Calculated properties

When an ordered monolayer of the phosphonic acid C11H23O3P (R-PO(OH)2 → RPO3H* + ½ H2, R = undec-10-enyl) on bare Pt(111) (4.28 molecules per nm², 2 per cell) is calculated with r2SCAN+rVV10 on rev-vdW-DF2 geometries (remark: this kind of calculation missed its lab check; such changes were mostly too negative), the ΔWF upon coating is -1.83 eV. We ran BEEF-vdW on rev-vdW-DF2 geometries on an ordered monolayer of the amine C10H6F17N (R-NH2 → RNH2*, R = 1H,1H,2H,2H-perfluorodecyl) on (0001) face of bare rhenium (packing density 3.05 molecules/nm², 1 per supercell) (remark: this kind of calculation missed its lab check; such changes were mostly too negative) and found that its ΔWF upon coating is -1.69 eV. When the recoil ejection of F from the surface of p(2×2)-reconstructed Ge(100) slab (initially adsorbate-free, tilted dimers) with HF added at an areal density of 4.7 nm⁻² (outermost F atom with 1 F-Ge bond to the surface, recoil along the outward surface normal, 1.28 nm² cell, 0 K) is calculated with r2SCAN molecular dynamics (remark: this method missed its lab check on differences between elements' cohesive energies; from the kinematics of one elastic head-on hit from behind, so not a sputtering threshold), the He ion energy at which the maximum energy transfer equals the threshold recoil energy is 9.40 eV, the Ne ion energy at which the maximum energy transfer equals the threshold recoil energy is 5.41 eV, the Ar ion energy at which the maximum energy transfer equals the threshold recoil energy is 6.19 eV, the Kr ion energy at which the maximum energy transfer equals the threshold recoil energy is 8.97 eV, the Xe ion energy at which the maximum energy transfer equals the threshold recoil energy is 12.2 eV and the electron energy at which the maximum energy transfer T_max equals the threshold recoil energy is 44.8 keV. When the reaction cyclo[CCHCHCHCHCH]* → CHCHCHCHCHC* on Co(0001) is calculated with rev-vdW-DF2 (remark: this method missed its lab check), the E_a from the adsorbed reactant is 0.70 eV. We ran r2SCAN+rVV10 on wurtzite Al0.67Sc0.33N with P on 4.17% of the anion sites (stress-free, one quasi-random Al32Sc16P2N46 cell) and found that its Bader charge of Al (average) is 2.48 e. We ran HSE06 on r2SCAN geometries on an O atom (bonded to 3 In and 1 Ga; 2.80 Å from the defect) at an O vacancy (charge 0; the missing O was bonded to 2 Ga; nearest metals Ga at 1.6 Å, Ga at 1.7 Å, Ga at 2.6 Å, In at 3.3 Å and In at 3.5 Å) in amorphous ternary oxide containing indium and gallium in a mole ratio of 1 to 2 (remark: such values missed their lab check; a learned potential made the glass) and found that its C_Q (e²qQ/h) of ¹⁷O is 3.39 MHz. When the elementary step HCl* → Cl* + H* on the (110) surface of RhAl terminated by both Al and Rh, pre-covered with 8.9 O per nm² (supercell area of 1.01 nm²) is calculated with r2SCAN+rVV10//rev-vdW-DF2 (remark: the same calculation in rev-vdW-DF2 missed its lab check on clean surfaces' barriers; the saddle has no imaginary mode on a rigid slab; the surface itself rearranges; may include a further rebuilding of the surface; any barrier to entering the layer is left out; the top lies below the separated reactants or products), the E_a,app (from the gas-phase reactant) is -0.53 eV. We ran PBEsol on HSE06 geometries on a titanium substitutional on zirconium neighboring a scandium substitutional on zirconium in baddeleyite (zirconia) (0 charge state, S = 1/2, symmetry close to C1) (remark: a lower, rearranged state exists) and found that its total spin population on the O atoms is 1.05 electrons, its total spin population on the Sc atoms is -0.01 electrons, its total spin population on the Ti atoms is 0.00 electrons and its total spin population on the Zr atoms is -0.04 electrons.